First-principles data

* TaOBr3 [P21/m], temperature: 300: self-consistent phonons (a learned potential corrected by r2SCAN+rVV10, on DFT's structure as the potential relaxed it when warm) lowest temperature of dynamical stability from SCPH with an r2SCAN-corrected MLIP 0.0 K, SCPH anharmonicity σ at T = 300 K excluding zero-point fluctuations (interatomic potential corrected to the r2SCAN level) 0.27